Simulation summary

crystal & case & theory & remark & result \\
\hline
F at the coincidence interface of W(001) with TiN(001) & one solute atom per 0.80 nm², matched at 8:9 surface cells, rotated by 45°, TiN strained by -0.2% and -0.2% & GGA-PBEsol & the same calculation in r2SCAN missed its lab check; an idealized interface, with no sites tried inside the TiN & effect of solute on work of separation, per solute atom, Rice-Wang (positive = cohesion-enhancing, negative = embrittling), TiN-side fracture surface carrying the solute -1.49 eV \\
grain-boundary Sn in bcc Mo, S3 (111)[1$\bar{1}$0] symmetric tilt boundary & 1 solute atom per 0.69 nm² & RPBE & only its sign in r2SCAN was checked against measurements & Rice-Wang change in work of separation per solute atom, solute at its most stable site on either fracture surface (negative if embrittling) -1.41 eV \\